1. TiN(100) (clean surface), reaction MoO2(acac)2 → C10H13MoO6* + H* (by C-H scission, on the surface's metal atoms; MoO2(acac)2 = bis(acetylacetonato)dioxomolybdenum), 1.78 nm² cell: optB88-vdW//r2SCAN+rVV10 (remark: r2SCAN+rVV10 missed its lab check on barriers; crowded by its periodic images; the adsorbed molecule has a nearly broken bond) activation barrier relative to the adsorbed state 1.22 eV
2. amorphous SiO2 with 4.1 OH per nm², reaction [C7H5O2]* + HfCl4 → Cl* + [C7H5O2]HfCl3 at a full inhibitor layer of benzoic acid (bound by PhCOOH + OH* → C7H5O2* + H2O; 3.4 per nm²), 1.45 nm² cell, gas at 10 Pa: transition-state theory on r2SCAN+rVV10 (remark: not checked against measurements; an unconfirmed saddle; one patch of a glass that a learned potential made; the slab has a lower form; with estimated vibrations) common logarithm of the net per-site reaction rate in s⁻¹ at 150 °C, competition from other reactions ignored -4.6, common logarithm of the net per-site reaction rate in s⁻¹ at 250 °C, competition from other reactions ignored -3.9, common logarithm of the net per-site reaction rate in s⁻¹ at 350 °C, competition from other reactions ignored -3.4
3. bare Ru(0001), reaction Ru(tmm)(CO)3 → Ru(tmm)(CO)2* + CO* (Ru(tmm)(CO)3 = tricarbonyl(trimethylenemethane)ruthenium) at a full inhibitor layer of phenol (bound by phenol → C6H5O* + ½ H2; 2.5 per nm²), less one molecule per cell,, 1.57 nm² cell: r2SCAN+rVV10 (remark: not checked against measurements) TS energy relative to separated reactants -3.75 eV, activation barrier relative to the adsorbed state 0.25 eV, inhibitor-induced shift in transition-state energy (inhibited minus uninhibited surface, each at its best site) 0.19 eV, energy change of reaction from isolated reactants to adsorbed products -3.79 eV
4. amorphous HfO2 with 6.7 OH per nm², reaction O-H* + SiCl4 → O-SiCl3* + HCl, 1.19 nm² cell: r2SCAN+rVV10 (remark: not checked against measurements; one patch of a glass that a learned potential made) energy change of reaction from isolated reactants to adsorbed products -1.19 eV, reaction energy from the separated reactants to the separated products -0.86 eV, desorption energy of the gaseous by-product 0.32 eV
5. bare Cu(111), reaction [C6H6N]* + HfCp2Me2 → Me* + [C6H6N]Hf(C5H5)2Me (HfCp2Me2 = bis(cyclopentadienyl)dimethylhafnium) at a full inhibitor layer of aniline (bound by aniline → C6H6N* + ½ H2; 5.4 per nm²), 1.48 nm² cell: optB88-vdW//r2SCAN+rVV10 (remark: not checked against measurements; a higher saddle may lie on the way; a surface atom is drawn up, over an unknown barrier; an inhibitor lifts off the surface, over an unknown barrier; includes a rearrangement of the surface; the top may be a constrained point on the way into the layer) TS energy relative to separated reactants 0.88 eV
6. bare Cu(111) versus hydroxylated monoclinic HfO2(-111), with 2.3 terminal OH and 2.3 bridging OH per nm², initial uptake of tetrakis(ethylmethylamido)hafnium with no inhibitor, precursor at 10 Pa: transition-state theory on r2SCAN+rVV10 (no better than guessing on published processes) (remark: this method missed its lab check on sticking probabilities; first steps on ideal surfaces, not a film's selectivity; this approach missed its lab check on selectivity; uptake on Cu(111) may be too high) log10 of the uptake rate on Cu(111) over that on crystalline HfO2 (150 °C) 0.0, log10 of the uptake rate on Cu(111) over that on crystalline HfO2 (250 °C) 0.0, log10 of the uptake rate on Cu(111) over that on crystalline HfO2 (350 °C) 0.0
7. bare W(110) surface, reaction C2H5S* → C2H5* + S* at a full inhibitor layer of diethyl sulfide (bound by Et2S → C2H5S* + C2H5*; 2.7 per nm²), 1.48 nm² cell: transition-state theory on rev-vdW-DF2//r2SCAN+rVV10 (remark: r2SCAN+rVV10 missed its lab check on layers' densities and losses; the products may lie far above their lowest places; with estimated vibrations) log10 of the back-reaction rate constant in s⁻¹ at 250 °C 3.0
8. Si(100)-(2×1), with one NH2 and one H on each dimer, and every NH2 on the same side of the row, reaction N-H* + Hf(MeCp)2Me(OMe) → N-Hf(MeCp)2(OMe)* + CH4 (Hf(MeCp)2Me(OMe) = methoxo(methyl)bis(methylcyclopentadienyl)hafnium), 1.18 nm² cell: rev-vdW-DF2//r2SCAN+rVV10 (remark: r2SCAN+rVV10 missed its lab check on barriers) TS energy relative to separated reactants 0.34 eV